First-principles data

According to PET-OMat-S (machine-learned potential), Al3AsSb2 (Imm2) (+2.4% biaxial strain in the (001) plane) has a volume of 28.5 Å³ per atom. At the PBE level, Ca2TiCrO6 (P4/mmm) (at 4 GPa) shows a volume of 11.0 Å³ per atom.